Computed values

Within HSE06-D3(BJ)//r²SCAN+rVV10, the reaction GaCl3(g) → GaCl2* + Cl* (dissociative adsorption; the two halves go to opposite ends of two neighbouring dimers) at whichever two nearby dimer atoms give the lowest path (bare Ge and bare Ge) on 2×1 reconstruction of the clean Ge(001) surface (surface cell area 2.56 nm²) (remark: r2SCAN+rVV10 missed its lab check on barriers; a higher saddle may lie on the way; a lower path may exist) is found to have an activation energy with respect to the adsorbed reactant of 0.55 eV and a transition-state energy relative to the separated reactants of -1.77 eV.
Within LAK + Boltzmann transport with a constant relaxation time, InMgLi2 (Fm-3m) (r2SCAN-relaxed structure) (remark: the same calculation in r2SCAN missed its lab check on Hall coefficients for a constant mean free path) is found to have a 295 K ordinary Hall coeff. (low field, − for electrons, + for holes) of 0.975 ×10⁻¹⁰ m³/C.
the reaction TaNF* → TaN* + F* on N-terminated ε-TaN(10-11) was studied in harmonic transition-state theory on RPBE//rev-vdW-DF2, where its log10(k_f/s⁻¹) at 200 °C equals 1.9, its log10(k_f/s⁻¹) at 300 °C equals 3.8, its log10(k_f/s⁻¹) at 400 °C equals 5.1 and its lg(k_rev/s⁻¹) at 300 °C, site-normalised, unit coverages equals 6.6.
Within RPBE on rescaled r²SCAN geometries, an unsupported 1.75-nm-thick nanosheet with (0001) faces, made of molybdenum monophosphide (P-6m2) (conduction along [11-20] at 300 K, 11 layers of atoms, each face ending in molybdenum) (remark: not checked against measurements) is found to have a G_ball/W of 13.5 G₀/nm, an area-specific ballistic conductance G_bal/A of 0.596 ×10¹⁵ S/m², a ballistic conductance per unit area normalised by its bulk value of 0.987 and a conductivity relative to bulk at the same constant relaxation time of 0.638.
the gas-phase ligand exchange Cu(dmap)2 + Si2H6 → CuH(dmap) + CH3N(CH3)CH2CH(CH3)OSiH2SiH3 (dmap: 1-dimethylamino-2-propoxide) was studied in transition-state theory with Eckart tunneling on PBE0-D3(BJ)//ωB97X-D3(BJ) (remark: not checked against measurements), where its log10 of the high-pressure-limit rate constant (cm³ molecule⁻¹ s⁻¹) at 100 °C equals -17.0, its log10 of the high-pressure-limit rate constant (cm³ molecule⁻¹ s⁻¹) at 200 °C equals -16.6, its log10 of the high-pressure-limit rate constant (cm³ molecule⁻¹ s⁻¹) at 300 °C equals -16.3 and its log10 of the high-pressure-limit rate constant (cm³ molecule⁻¹ s⁻¹) at 400 °C equals -16.1.
the gas-phase oxidative addition Ir(acac) + H2O → IrH(acac)(OH) (acac: acetylacetonate) was studied in ωB97X-D3(BJ), where its O···H distance for the cleaved bond in the product equals 2.48 Å, its Mayer bond order between the formerly bonded O and H atoms in the product equals 0.03, its r_Ir–O (new bond, product geometry) equals 1.89 Å, its MBO(Ir–O) for the new bond in the product equals 1.07, its r_Ir–H (new bond, product geometry) equals 1.53 Å and its MBO(Ir–H) for the new bond in the product equals 1.00.
The reaction Si-O + H2O → Si-OH + H-O of one molecule with one Si-O bond in a-SiOCN containing 11 at.% H (Si40O40N18C10H14 cell) (a single typical 1.62 Å bond between the attacked Si (bound to 3 O, 1 N) and the leaving O (bound to 2 Si, bond angle 120°)) was studied in r²SCAN+rVV10 (remark: not checked against measurements; the glass is a bond-switching model), where its initial-state energy (molecule next to the bond) referenced to the free gas and the bare glass equals -0.65 eV.
the gas-phase ligand exchange MoF6 + AlCl3 → MoClF5 + AlCl2F was studied in ωB97X-D3(BJ), where its first reactant's reacting Mo–F bond length equals 1.82 Å, its Mayer bond order of the first reactant's reacting molybdenum–fluorine bond equals 0.97, its net charge on the Mo atom in reactant 1 by Hirshfeld partitioning equals 1.15 e, its length of the reacting Al–Cl bond in the second reactant equals 2.07 Å, its Mayer bond index for the Al-Cl bond that reacts in the second reactant equals 1.27 and its charge on the aluminum centre in the second reactant by Hirshfeld partitioning equals 0.54 e.
Within LC-ωPBE-D3(BJ)/SMD//B3LYP-D4 with no outer waters, the aqueous half-reaction [Ce(OH)3(H2O)4]⁺ + H⁺ + e⁻ ⇌ [Ce(OH)2(H2O)5]⁺ (remark: the same calculation in ωB97M-V/SMD missed its lab check; the method's mean absolute error on like measurements is 0.44 V) is found to have a standard reduction potential vs. SHE of 1.61 V.
Within LAK on r²SCAN geometries, an O atom (bonded to 2 In, 1 Ga and 1 Zn; 2.70 Å from the defect) at an O vacancy holding one H (charge -1; as H on metal; the missing O was bonded to 2 Ga and 2 Zn; nearest metals Zn at 1.3 Å, Zn at 1.6 Å, Ga at 2.3 Å, In at 2.8 Å and Ga at 3.2 Å) in InGaZnO4 quenched into the amorphous state at 3 K ps⁻¹ (remark: such values missed their lab check; a learned potential made the glass; it may ionize in a larger cell; metals trap two of the electrons, and in HSE06 such forms are almost never as stable as charge +1) is found to have a ¹⁷O quadrupole coupling C_Q (eQV_zz/h) of 3.51 MHz.
The reaction Ru(EtCp)2 → C14H17Ru* + H* (by C-H scission; Ru(EtCp)2 = bis(ethylcyclopentadienyl)ruthenium) at a full inhibitor layer of butanal (bound by butanal → C4H7O* + ½ H2; 3.8 per nm²), less one molecule per cell, on pristine Ru(0001) (1.57 nm² surface unit cell) was studied in r²SCAN+rVV10 (remark: the inhibitors move aside, over an unknown barrier), where its atoms-in-molecules (AIM) charge of the reacting C atom at the transition state equals -0.30 e and its atoms-in-molecules (AIM) charge of the reacting H atom at the transition state equals -0.02 e.
Within DFT-r2SCAN, a H interstitial defect neighboring a Cd dopant on a Ga site in gallium monophosphide (charge 0, C3v symmetry, atom: the defect's H, with 1 P and 1 Cd as neighbours) is found to have a single-atom spring constant k_max along the stiffest direction with all other atoms clamped of 23.3 eV/Å², a middle eigenvalue of the on-site force-constant matrix with all other atoms held fixed of 0.51 eV/Å², an on-site force constant along the softest direction (all other atoms fixed) of 0.50 eV/Å² and a H − D isotopic difference in harmonic zero-point vibrational energy (ZPVE) of 58 meV.